VSi2C3 (Cmc21, No. 36), Cmc21 configuration, 33% heteroatomic pairs by optB86b-vdW (remark: doubtful: it includes the strain energy of another functional's geometry) → energy relative to the Cmc21 order with 44% unlike pairs -52.24 meV/atom